First-principles data

Compound	Symmetry	Case	Theory	Remark	Result
SrAu2O4	I41/a	(121) surface	r²SCAN	may be polar	surface energy γ 1.35 J m⁻²
orthorhombic Li-Ag-Au compound LiAg₃Au₃	Cmmm, No. 65	-	r²SCAN	-	ρ 13.03 g/cm3; E_compound − E_competing phases 9 meV atom⁻¹; cohesive energy of the solid 3.13 eV atom⁻¹; DOS at the Fermi level 0.25 per eV per atom